First-principles data

| compound | symmetry | theory | width of the hyperbolic region [eV] | average interband contribution to Im(ε) in the 800–2500 nm range |
|---|---|---|---|---|
| La₆NiZn₅ intermetallic | Immm | r2SCAN | 0.00 | 37 |
| CaLa₂Cu₂Al₇ intermetallic | R3̄m | r2SCAN | 0.00 | 38 |
| CaMg3Al8 | P3m1 | r2SCAN | 0.00 | 87 |
| P₂S₃Sc₆Se | C2/m | r2SCAN | 0.00 | 17 |